{"compound": "IrPtSi2 (iridium platinum silicide)", "space_group": "P21/m", "method": "SevenNet-l3i5 (machine-learned potential)", "ΔHf [eV per atom]": -0.7}
{"compound": "BaSrTi2O6 (barium strontium titanium oxide)", "space_group": "P4/mmm", "method": "r²SCAN", "lattice constant a [Å]": 5.590, "unit-cell edge length c [Å]": 3.947, "crystallographic density Dx [g cm⁻³]": 5.609, "mean NN distance [Å]": 2.137, "mean bond length at the Ti site for 6-fold coordination [Å]": 1.976}
{"compound": "Li2ZrWO6 (lithium zirconium tungsten oxide)", "space_group": "R3", "system": "N_O center (site 1 of 2), x_N = 16.7%", "method": "r²SCAN", "total spin magnetic moment of the cell [μB]": 1, "highest spin magnetic moment among all atomic sites [μB]": 0.284}
{"compound": "LiNbO3 (lithium niobium oxide)", "system": "thin (10-11)-oriented layer, ~9 Å thick, outermost O replaced by S", "method": "HSE06@PBE", "calculated bandgap [eV]": 3.9}
{"compound": "SrZrO2 (strontium zirconium oxide)", "space_group": "R3m", "system": "(11-20)-oriented surface, 3.6 Å thick film", "method": "GGA-PBE", "remark": "doubtful: it includes the strain energy of another functional's geometry", "surface energy σ [J m⁻²]": 0.6}
{"compound": "ordered Sn0.5Ge0.5O2 (100) surface", "space_group": "Cmmm", "system": "12.9 Å thick film", "method": "SCAN", "remark": "doubtful: it includes the strain energy of another functional's geometry", "surface energy σ [J m⁻²]": 1.4}
{"compound": "L12 La3In", "space_group": "Pm-3m", "system": "(111) surface, 8.8 Å film", "method": "GGA-PBE", "mean NN distance [Å]": 3.443, "film thickness measured between the outermost atomic centers [Å]": 5.837, "min. internuclear distance [Å]": 3.402}
{"compound": "BaMoS4 (barium molybdenum sulfide)", "space_group": "I41/a", "system": "(001)-oriented surface, 12.2 Å thick film", "method": "HSE06@PBE", "electron affinity [eV]": 4.1}
{"compound": "VTaC2 (vanadium tantalum carbide)", "space_group": "I41/amd", "method": "GGA-PBE", "electronic DOS in a window of about ±0.4 eV centered on the Fermi energy [states/eV per atom]": 0.510}
{"compound": "YLuAsBi (11-20) surface", "space_group": "R3m", "system": "6.3 Å thick film", "method": "GGA-PBEsol", "remark": "doubtful: it includes the strain energy of another functional's geometry", "surface energy σ [J m⁻²]": 1.3}
{"compound": "K3RbSe2Br6Cl6", "space_group": "R3m", "method": "PBE+D3(BJ)", "remark": "doubtful", "conduction-band effective mass [m_0]": 0.44}
{"compound": "Sn4S4Te3Se", "system": "two-dimensional structure", "method": "GGA-PBEsol", "mean NN distance [Å]": 2.688, "thickness t measured between outermost atomic centres [Å]": 3.334, "lattice constant a [Å]": 7.576, "mean bond length at the Se site for 3-fold coordination [Å]": 2.691, "mean bond length at the Te site for 3-fold coordination [Å]": 2.905}
{"compound": "Sc4YAlN6 (scandium yttrium aluminum nitride)", "space_group": "C2", "method": "GGA-PBE", "lattice constant a [Å]": 5.550, "unit cell dimension b [Å]": 9.613, "unit-cell edge length c [Å]": 5.546, "conventional unit-cell parameter β [degrees]": 109.5}
{"compound": "ordered InSe0.625S0.375", "space_group": "Pm", "method": "PBE0", "calculated width of the largest electronic gap close to EF [eV]": 1.890, "calculated energy gap between occupied and unoccupied states [eV]": 1.890}
{"compound": "Sn2GeSeTe2 (11-20) surface", "space_group": "P3m1", "system": "6.4 Å thick film", "method": "r²SCAN", "mean NN distance [Å]": 2.712, "film thickness measured between the outermost atomic centers [Å]": 4.344, "min. internuclear distance [Å]": 2.528}
{"compound": "GdC2 (gadolinium carbide)", "space_group": "I4/mmm", "method": "GGA-PBEsol", "remark": "not the ground state", "average volume per atom [Å^3/atom]": 14}